We ran LAK on r²SCAN geometries on an O vacancy (charge +1; the missing O was bonded to 2 In and 1 Ga; nearest metals In at 2.0 Å, Ga at 2.0 Å, In at 2.7 Å, Ga at 2.9 Å and Zn at 3.3 Å) in amorphous InGaZnO4 of low density (5.53 g/cm³) (remark: not checked against measurements; a learned potential made the glass; this form is never the stable one in HSE06) and found that its standard deviation of the full EPR spectrum due to In, Ga and H hyperfine splittings is 147.7 mT, its RMS field spread σ$_{B}$ of the whole In, Ga and H EPR hyperfine pattern about its center of gravity (largest single-nucleus contribution excluded) is 36.9 mT and its normalized participation ratio of the spin density (~170-atom cell) is 0.052.